Simulation summary

With r2SCAN with HSE06 band edges, we obtain for B on Zn's site in wurtzite ZnO in P63mc (remark: further charges may be stable) a (+1/0) charge transition level above the VBM of 2.49 eV. With DFT-r2SCAN, we obtain for Pt2CuGe4 in R-3m an EFG tensor eigenvalue V_zz for Pt of -2.74 ×10²¹ V/m² and an asymmetry parameter η of the Pt EFG tensor of 0.00.